Simulation summary

crystal & symmetry & system & theory & remark & result \\
\hline
the gas-phase dissociative electron attachment e⁻ + InCl2(NHtBu) → InCl2 + NHtBu⁻ & - & - & r2SCAN-D4//ωB97X-D3(BJ) & not checked against measurements & thermochemical threshold energy at 0 K 1.84 eV \\
Ru-site Rh in amorphous Ru$_{37}$Ta$_{37}$N$_{26}$ & - & site-averaged & DFT (r2SCAN) & not checked against measurements; a learned potential made the glass; only 1 site gave a value; sites were chosen for an easy hop of the host's atom & binding energy to a neighbouring Ru vacancy (positive if they attract) 0.06 eV; activation energy of the vacancy hop relative to Ru's own (barrier difference less binding) -0.43 eV \\
a-In–Ga–Zn–O with cation ratio In:Ga:Zn = 10:1:1 & - & Zn atom (bonded to 4 O; 2.20 Å from the defect) at an O vacancy holding two H (charge +2; as one H on metal and a hydroxyl; the missing O was bonded to 2 In, 1 Ga and 1 Zn; nearest metals In at 2.1 Å, Zn at 2.2 Å, In at 2.2 Å, Ga at 2.4 Å and Ga at 3.7 Å) & HSE06 on r2SCAN geometries & such values missed their lab check; a learned potential made the glass & quadrupole coupling C_Q of ⁶⁷Zn 32.4 MHz \\
Ti(CH3CH(CH3)O)(CH3C(CH3)O) adsorbed on Al-terminated Al3Ti(110) & - & - & rev-vdW-DF2 & this method missed its lab check; the program warned about an electronic state & formation energy (against Ti(s), CH4(g), H2O(g) and H2(g)) 1.33 eV \\
amorphous SiO2 with 4.1 OH per nm² & - & N atom (in C9H24HfN3; bonded to 2 C and Hf; accepting an H bond from O) of the adsorbed product of the step O-H* + Hf(NEtMe)4 → O-Hf(NEtMe)3* + HNEtMe, coverage 0.69 per nm² & HSE06 ΔSCF on r2SCAN+rVV10 geometries & its lab check passed, but had no case like this; one small patch, and a learned potential made the glass; the surface is metastable, as it has a lower form; the product may have lower forms & core-level N 1s binding energy (from the vacuum level of the adsorbate-free surface, calibrated to one measured line) 403.73 eV \\
cubic Mo3 Si1 & Pm-3n & freestanding 0.43-nm-thick (100)-oriented thin film, 3-layer slab, Mo/Si-terminated on both sides, transport along the lower-conductivity in-plane <100> direction at 300 K & DFT (r2SCAN) & not checked against measurements; magnetic here, unlike the bulk, perhaps spuriously & ballistic conductance per width 5.10 G₀/nm; ballistic conductance per cross-sectional area 0.923 ×10¹⁵ S/m²; ratio to the bulk's ballistic conductance per area 1.12; ratio to the bulk's conductivity (at the same constant relaxation time) 0.935; share of the ballistic conductance in the majority spin channel 43 % \\
PF$_{2}$* dissociation to PF* + F* at the (0001) surface of ruthenium & - & - & rev-vdW-DF2 & this method missed its lab check & activation barrier from the adsorbed reactant 0.62 eV \\
amorphous Al$_{2}$O$_{3}$ with 7.2 OH/nm² & - & reaction [C4H7O2]* + Mo(CO)6 → [C4H7O2]Mo(CO)5* + CO at a full inhibitor layer of butanoic acid (bound by nPrCOOH + OH* → C4H7O2* + H2O; 4.5 per nm²), A = 1.11 nm² per cell & ωB97M-V//r2SCAN+rVV10 & not checked against measurements; one patch of a glass that a learned potential made; the slab has a lower form & transition-state energy (relative to the separated reactants) 1.00 eV; activation barrier (from the adsorbed state) 1.54 eV; reaction energy (from the separated reactants to the adsorbed products) 0.68 eV; reaction energy (from the separated reactants to the separated products) 0.76 eV \\
an extra La atom in amorphous Si2N2O & - & charge +3, Fermi level at mid-gap, mean over cells' lowest sites & HSE06 on r2SCAN geometries & not checked against measurements; a learned potential made the glass; the guest binds to a flaw of the glass in some cells & solution energy (against a free La atom) -4.56 eV \\
bare W(110) slab & - & tetrakis(dimethylamido)hafnium adsorbed on a full inhibitor layer of 1,2-ethanedithiol (bound by ethanedithiol → C2H4* + 2 S* + H2; 2.0 per nm²), less one molecule per cell,, A = 1.48 nm² per cell & transition-state theory on optB88-vdW//r2SCAN+rVV10 & not checked against measurements; with estimated vibrations & Arrhenius activation energy of molecular desorption (250 °C) 1.52 eV; log10 of the rate constant of molecular desorption in s⁻¹ (150 °C) 5.5; log10 of the rate constant of molecular desorption in s⁻¹ (250 °C) 9.0; log10 of the rate constant of molecular desorption in s⁻¹ (350 °C) 11.3 \\
reaction Sn(NH$_{2}$)(g) + e⁻ → Sn⁻(g) + NH$_{2}$(g) & - & - & B2GP-PLYP-D3(BJ)//ωB97X-D3(BJ) & not checked against measurements & thermochemical threshold energy at 0 K 1.91 eV \\
S_Si substitutional defect at the coincidence-site interface of tetragonal-phase MoSi$_{2}$(110) and Ti-terminated TiN(111) & - & one impurity atom per 0.71 nm², near-coincidence match of 4:9 surface cells, in-plane rotation 0.1°, misfit accommodated by straining TiN 0.9% and 0.6% & DFT (r2SCAN) & not checked against measurements; an idealized interface, with no sites tried inside the TiN; the conductor would break within itself first & free-surface segregation energy from a substitutional site in bulk MoSi2 (negative if bound) (solute on the MoSi2 fracture surface) -2.72 eV \\
formation of the CoH⁺/H⁻ ion pair in electron collisions with free CoH$_{2}$ molecules & - & - & ωB97M-V//ωB97X-D3(BJ) & not checked against measurements & thermochemical threshold energy at 0 K 9.66 eV \\
AlN(0001), with NH2 on three in four of the top Al atoms and NH3 on the rest & - & band of the scissor of NH2 bonded to Al (the lower in wavenumber of 2 such; 6 modes per cell), 1.0 nm² cell & DFT (PBEsol) & not checked against measurements; the slab has an unscreened polarization field & infrared intensity (per cell, field normal to the surface) 74 km/mol \\
amorphous In-Ga-Zn oxide (In:Ga:Zn = 3:2:1) & - & O atom (bonded to 3 In; 2.86 Å from the defect) at an O vacancy holding one H (charge -1; as H on metal; the missing O was bonded to 3 In and 1 Ga; nearest metals Ga at 1.6 Å, In at 1.7 Å, In at 2.3 Å, In at 2.5 Å and Ga at 3.7 Å) & DFT (r2SCAN) & such values missed their lab check; a learned potential made the glass; it may ionize in a larger cell; metals trap two of the electrons, and in HSE06 such forms are almost never as stable as charge +1 & quadrupole coupling C_Q of ¹⁷O 5.75 MHz; field-gradient asymmetry η 0.40 \\
polar Pca2₁ orthorhombic Hf$_{0.5}$Zr$_{0.5}$O$_{2}$ & - & uniform switching with polar-spacer interchange, (001) film, ε$_{biax}$ = +2%, one quasirandom Hf$_{16}$Zr$_{16}$O$_{64}$ cell & r2SCAN+rVV10 & - & mean travel of the anions relative to the cations 0.528 Å; effective charge of an anion over its travel -1.87 e \\
β-Si$_{3}$N$_{4}$ & - & Cr$_{\mathrm{i}}$ diffusion, path: the lowest for long-range travel along one line, charge +2 & hybrid DFT (HSE06) & not checked against measurements & migration barrier 0.36 eV; migration volume (positive if pressure raises the barrier) 0.5 Å³ \\
free-standing (100) slab of antipolar orthorhombic (Pbca) ZrO$_{2}$ with 6 cation layers & - & indexed with a = 10.1 Å, b = 5.3 Å, c = 5.1 Å, coverage of 1 H$_{2}$O per 27 Å² on each surface & HSE06 on r2SCAN+rVV10 geometries & not checked against measurements; sensitive to the arrangement of H & magnitude of the difference between its faces' vacuum levels 0.00 eV; change in ionisation energy from the bare film (from the bulk band edge, mean of both faces) -0.71 eV \\
Ag & Fm-3m & Ir on Ag's site at the intrinsic stacking fault on (111) & PBEsol on rescaled r2SCAN geometries (VASP) & not checked against measurements & segregation energy (on the site nearest the fault plane, negative if bound) 0.059 eV; segregation energy (on the lowest site near the fault, negative if bound) 0.000 eV \\
antipolar Pbca Hf$_{0.5}$Zr$_{0.5}$O$_{2}$ co-doped with 6.25% Al and 3.12% Ce on the cation sublattice and charge-compensated by 1.56% vacancies on the O sublattice & - & zero stress, one Zr$_{15}$Hf$_{14}$Al$_{2}$CeO$_{63}$ special quasirandom structure (SQS) & r2SCAN+rVV10 & - & volume per cation site 33.03 Å³ \\
isolated neutral B–Cu atom pair & - & lowest state identified, atoms colliding head-on, vs. initial relative kinetic energy & scalar-relativistic r2SCAN & not checked against measurements & distance of closest approach (at 1 eV) 1.353 Å; distance of closest approach (at 3 eV) 1.271 Å; distance of closest approach (at 10 eV) 1.107 Å; distance of closest approach (at 30 eV) 0.905 Å; distance of closest approach (at 100 eV) 0.687 Å; distance of closest approach (at 300 eV) 0.508 Å \\
clean Si(111)-2×2 with adatoms & - & band of the twist of SiH2 bonded to C and Si (mixed with the rock of CH3 bonded to Si; one mode per cell) at the reacting site after the step SiH3CH3(g) → SiH2CH3* + H* (at an adatom and the nearest rest atom (bare Si and bare Si)), in-plane cell area of 1.5 nm² & rev-vdW-DF2 & not checked against measurements; the product may have lower forms & infrared intensity (per cell, field normal to the surface) 0.0 km/mol \\
vapor-phase abstraction reaction of SiH$_{3}$N(CH$_{3}$)$_{2}$ with hydrogen atoms producing SiH$_{2}$N(CH$_{3}$)$_{2}$ and H$_{2}$ & - & - & transition-state theory with Eckart tunneling on PBE0-D3(BJ)//ωB97X-D3(BJ) & - & log10 of the rate constant in cm³ molecule⁻¹ s⁻¹ (100 °C, high-pressure limit) -10.4; log10 of the rate constant in cm³ molecule⁻¹ s⁻¹ (200 °C, high-pressure limit) -10.4; log10 of the rate constant in cm³ molecule⁻¹ s⁻¹ (300 °C, high-pressure limit) -10.3; log10 of the rate constant in cm³ molecule⁻¹ s⁻¹ (400 °C, high-pressure limit) -10.3 \\
amorphous InGaZnO$_{4}$ (a-InGaZnO$_{4}$) & - & O atom (bonded to 2 In and 2 Zn; 3.70 Å from the defect) at an O vacancy holding two H (charge +2; as one H on metal and a hydroxyl; the missing O was bonded to 2 In, 1 Ga and 1 Zn; nearest metals In at 2.0 Å, Zn at 2.1 Å, Ga at 2.3 Å, In at 2.8 Å and Zn at 3.2 Å) & LAK on r2SCAN geometries & such values missed their lab check; a learned potential made the glass & quadrupole coupling C_Q of ¹⁷O -2.92 MHz \\